Simulation summary

Crystal, Symmetry, Functional, Result
KBiCdCl6, "P-31c, #163", r2SCAN+rVV10, electron effective mass in the ab plane 1.0 m_0; me* along c 6.2 m_0
CaYSc2S4, P2/m, r²SCAN, elastic tensor component C44 77.3 GPa; elastic tensor component C55 77.1 GPa; elastic tensor component C66 57.4 GPa; elastic tensor component C15 -26.2 GPa; elastic tensor component C25 27.2 GPa; elastic tensor component C35 -1.6 GPa
La2Cu4Zn3In, "P-4m2, #115", r²SCAN, ε2 at 3 eV excluding the intraband (Drude) term 6.3; ε2 at 5 eV excluding the intraband (Drude) term 6.4
V3GaCN, P-3m1, r²SCAN, E_f -0.79 eV/atom
La2Mg, "I4/mmm, #139", r²SCAN, mean net atomic charge of La from Bader analysis 0.35 e; mean net atomic charge of Mg from Bader analysis -0.69 e
CsCl-type ScRh, -, r²SCAN, lightness (L*) 74; CIELAB a* 8; b* (CIELAB color) 21; CIELAB chroma C* 22
PdPtSi, "Pnma, #62", r²SCAN, electronic density of states at the Fermi level N(EF) 0.18 per eV per atom
La2PdAl4Ge2, "I4/mmm, #139", r²SCAN, elastic tensor component C11 154 GPa; elastic tensor component C12 49.4 GPa; elastic tensor component C13 40.2 GPa; elastic tensor component C33 180 GPa; elastic tensor component C44 50.9 GPa; elastic tensor component C66 55.3 GPa